First-principles data

Within DFT-r2SCAN, an O atom (bonded to 2 In and 1 Ga; 3.06 Å from the defect) at an O vacancy holding one H (charge -1; as H on metal; the missing O was bonded to 2 In and 1 Ga; nearest metals Ga at 1.9 Å, In at 2.1 Å, In at 2.3 Å, In at 3.2 Å and Ga at 3.3 Å) in a-In-Ga-O (cation ratio In:Ga = 2:1) (remark: such values missed their lab check; a learned potential made the glass; metals trap two of the electrons, and in HSE06 such forms are almost never as stable as charge +1) is found to have a C_Q(¹⁷O) of 3.97 MHz and an EFG asymmetry parameter η of 0.28. gaseous Se(SiH3)2 (name: bis(silyl)selenium) was studied in binary-encounter-Bethe (BEB) theory on Hartree-Fock orbitals with an ωB97M-V threshold (remark: this method missed its lab check), where its maximum total electron-impact ionization cross section equals 12.8 Å². an intact Hf–O bond near the interface of non-crystalline HfO₂ on a monolayer of WS₂ (2.2 Å into the amorphous HfO2 from interface 1, total charge 0, reaction: Hf-O + HF → Hf-F + H-O) was studied in r2SCAN+rVV10 (remark: one path at one site in one model; a doubtful saddle; no saddle lies above both ends; not checked against measurements), where its barrier height for the reverse reaction equals 1.31 eV. Within r2SCAN+rVV10//rev-vdW-DF2, the reaction SiHF3* → SiHF2* + F* on Mo/Si-terminated tetragonal MoSi2(110) (remark: not checked against measurements) is found to have an energy change of the surface reaction, each species adsorbed on its own of 0.58 eV. Within rev-vdW-DF2, the reaction SiH₂I₂* → SiHI₂* + H* on Co/Si-terminated CoSi(100) precovered with 1.9 (Cp) per nm² (surface cell area 1.56 nm²) is found to have a breaking Si-H bond distance at the TS of 2.59 Å, a TS imaginary mode frequency with a frozen slab (absolute value) of 429 cm^-1, a transition-state net Bader charge of the adsorbate of -0.34 e and a change in forward activation energy on including zero-point energy of -0.06 eV. A vanadium-for-Si substitution adjacent to a vacancy on the C sublattice in 4H-SiC (4H polytype, charge +1, spin 1, on the hexagonal site of C and the hexagonal site of Si, about C3v symmetry, nucleus: Si with 4 C at 1.88 to 1.91 Å, 5.23 Å from the atom with the most spin, mean of 6 alike) was studied in DFT-HSE06 (remark: rough, as it's sensitive to the k-mesh; the isotropic part lacks core polarization), where its isotropic HFCC of ²⁹Si equals -0.69 MHz and its anisotropic HF interaction constant b for ²⁹Si (defined by A∥ = a + 2b) equals -0.50 MHz. Within HISS, normal Si-O bond near the interface of a-Al₂O₃ on a-SiO₂ (0.4 Å into the amorphous Al2O3 from interface 1, total charge 0, reaction: Si-O + H2O → Si-OH + H-O) (remark: one path at one site in one model; the molecule starts bonded to another atom; not checked against measurements) is found to have an energy of the initial state with respect to the neutral site plus free H₂O of -0.66 eV. Within PW6B95-D3(BJ)//ωB97X-D3(BJ), the ligand redistribution ZrF₄(g) + SiH₂I₂(g) → ZrF₃I(g) + SiH₂FI(g) (remark: not checked against measurements) is found to have a heat of reaction ΔH at 298 K of -15.5 kJ mol⁻¹.